DFT results

SCAN+rVV10 run on Mg3Pd in P63/mmc, (11-20) surface, 6.9 Å film (remark: doubtful: it includes the strain energy of another functional's geometry) finished: surface formation energy = 1.1 J m-2